With r2SCAN, we obtain for tetragonal BaAgIn3 [I4mm, no. 107] an energy width ΔE of the hyperbolic window of 0.00 eV and an absorptive part ε_2 of the interband dielectric function averaged from 800 to 2500 nm of 26.

Calculations on tetragonal Mg4RhIn3 [P4/mmm, no. 123] with r2SCAN yield an energy width ΔE of the hyperbolic window of 0.00 eV and an absorptive part ε_2 of the interband dielectric function averaged from 800 to 2500 nm of 41.

Calculations on La2Au4InSn3 [P-4m2] with r2SCAN yield an energy width ΔE of the hyperbolic window of 0.00 eV and an absorptive part ε_2 of the interband dielectric function averaged from 800 to 2500 nm of 25.

With r2SCAN, we obtain for orthorhombic BaPt2Zn5 [Immm, no. 71] an energy width ΔE of the hyperbolic window of 0.00 eV and an absorptive part ε_2 of the interband dielectric function averaged from 800 to 2500 nm of 32.

With r2SCAN, we obtain for tetragonal SrPd2AlSn [P4/nmm, no. 129] an energy width ΔE of the hyperbolic window of 0.00 eV and an absorptive part ε_2 of the interband dielectric function averaged from 800 to 2500 nm of 33.

Calculations on tetragonal Sc2Ni2Zn [P4/mbm, no. 127] with r2SCAN yield an energy width ΔE of the hyperbolic window of 0.00 eV and an absorptive part ε_2 of the interband dielectric function averaged from 800 to 2500 nm of 45.

Calculations on Rh2Ir [I4/mmm] with r2SCAN yield an energy width ΔE of the hyperbolic window of 0.00 eV and an absorptive part ε_2 of the interband dielectric function averaged from 800 to 2500 nm of 69.

With r2SCAN, we obtain for orthorhombic Y3Cu4Si4 [Immm, no. 71] an energy width ΔE of the hyperbolic window of 0.00 eV and an absorptive part ε_2 of the interband dielectric function averaged from 800 to 2500 nm of 33.

Calculations on orthorhombic Cu4Au3Zn4 [Immm, no. 71] with r2SCAN yield an energy width ΔE of the hyperbolic window of 0.00 eV and an absorptive part ε_2 of the interband dielectric function averaged from 800 to 2500 nm of 31.

Calculations on orthorhombic Ca5Pd6In [Immm, no. 71] with r2SCAN yield an energy width ΔE of the hyperbolic window of 0.00 eV and an absorptive part ε_2 of the interband dielectric function averaged from 800 to 2500 nm of 42.

With r2SCAN, we obtain for monoclinic CuZn2In [P2_1/m, no. 11] an energy width ΔE of the hyperbolic window of 0.00 eV and an absorptive part ε_2 of the interband dielectric function averaged from 800 to 2500 nm of 68.

With r2SCAN, we obtain for tetragonal VRh6Ga [P4/mmm, no. 123] an energy width ΔE of the hyperbolic window of 0.00 eV and an absorptive part ε_2 of the interband dielectric function averaged from 800 to 2500 nm of 68.

Calculations on tetragonal La4ScGa5 [P4/mmm, no. 123] with r2SCAN yield an energy width ΔE of the hyperbolic window of 0.00 eV and an absorptive part ε_2 of the interband dielectric function averaged from 800 to 2500 nm of 41.

With r2SCAN, we obtain for tetragonal Rh2PtZn [I-4m2, no. 119] an energy width ΔE of the hyperbolic window of 0.00 eV and an absorptive part ε_2 of the interband dielectric function averaged from 800 to 2500 nm of 67.

Calculations on tetragonal Ca3ScIn4 [P4/mmm, no. 123] with r2SCAN yield an energy width ΔE of the hyperbolic window of 0.00 eV and an absorptive part ε_2 of the interband dielectric function averaged from 800 to 2500 nm of 30.

With r2SCAN, we obtain for tetragonal ZnIn2Sn [P4/mmm, no. 123] an energy width ΔE of the hyperbolic window of 0.00 eV and an absorptive part ε_2 of the interband dielectric function averaged from 800 to 2500 nm of 60.

Calculations on orthorhombic Y2RuGe [Amm2, no. 38] with r2SCAN yield an energy width ΔE of the hyperbolic window of 0.00 eV and an absorptive part ε_2 of the interband dielectric function averaged from 800 to 2500 nm of 39.

With r2SCAN, we obtain for monoclinic Mg5Pt3 [C2/m, no. 12] an energy width ΔE of the hyperbolic window of 0.00 eV and an absorptive part ε_2 of the interband dielectric function averaged from 800 to 2500 nm of 50.

Calculations on rhombohedral Sc4MgPdZn2 [R-3m, no. 166] with r2SCAN yield an energy width ΔE of the hyperbolic window of 0.00 eV and an absorptive part ε_2 of the interband dielectric function averaged from 800 to 2500 nm of 27.

Calculations on orthorhombic Au6SnBi [Pmm2, no. 25] with r2SCAN yield an energy width ΔE of the hyperbolic window of 0.00 eV and an absorptive part ε_2 of the interband dielectric function averaged from 800 to 2500 nm of 55.

Calculations on orthorhombic SrMgIn6 [Amm2, no. 38] with r2SCAN yield an energy width ΔE of the hyperbolic window of 0.00 eV and an absorptive part ε_2 of the interband dielectric function averaged from 800 to 2500 nm of 69.

Calculations on hexagonal MnCo3 [P-6m2, no. 187] with r2SCAN yield an energy width ΔE of the hyperbolic window of 0.00 eV and an absorptive part ε_2 of the interband dielectric function averaged from 800 to 2500 nm of 40.

With r2SCAN, we obtain for Ti2Pd2Zn [P4/mbm] an energy width ΔE of the hyperbolic window of 0.00 eV and an absorptive part ε_2 of the interband dielectric function averaged from 800 to 2500 nm of 46.

With r2SCAN, we obtain for trigonal BaYNi2P2 [P-3m1, no. 164] an energy width ΔE of the hyperbolic window of 0.09 eV and an absorptive part ε_2 of the interband dielectric function averaged from 800 to 2500 nm of 21.